Calculated properties

Task: estimate the r2SCAN+rVV10 result for LaNaSe2 [R-3m, no. 166] (remark: without LO-TO splitting).
Answer: highest zone-center phonon frequency 184 cm⁻¹

Task: estimate the r2SCAN meta-GGA result for Sn2Ca5P6 [Pbam, no. 55] (remark: without LO-TO splitting).
Answer: highest zone-center phonon frequency 354 cm⁻¹